Simulation summary

- cubic Y16AgZn7S32 in #215, (100) surface plane: r2SCAN γ_surf 0.56 J/m^2
- Zn2Al3CrO8 in R-3m, (11-23) surface: r2SCAN γ_surf 1.94 J/m^2
- orthorhombic YTeF in #63, (010) surface plane: r2SCAN γ_surf 0.38 J/m^2
- rhombohedral Sc2PTe in #166, (10-14) surface plane: r²SCAN+rVV10 γ_surf 0.78 J/m^2